At the DFT (r2SCAN) level, diffusion of the Al self-interstitial along the coincidence interface of RuAl(110) with O-terminated α-quartz SiO2(0001) (10:6 supercell match, relative rotation 0°, with the strain (1.1% and -1%) applied to SiO2) (remark: this method missed its lab check; an idealized interface; the host has moments that may be an artifact; not relaxed in its magnetic state; the defect's lowest form includes an antisite, and might come apart; a path might leave an antisite behind; the interface was relaxed in a higher electronic state) shows a migration barrier along the easiest direction, referenced to bulk of 1.32 eV and a migration barrier in the easiest direction minus the bulk's, plus the segregation energy of -4.06 eV.

According to DFT (PBEsol), diffusion of the interstitial B along the Σ5 (310)[001] symmetric tilt grain boundary in fluorite CoSi2 (remark: not checked against measurements; a path might leave an antisite behind; the defect's lowest form includes an antisite, and might come apart; some host atoms leave their sites in the lowest form) has a migration barrier along the easiest direction, referenced to bulk of -0.75 eV and a migration barrier in the easiest direction minus the bulk's, plus the segregation energy of -1.63 eV.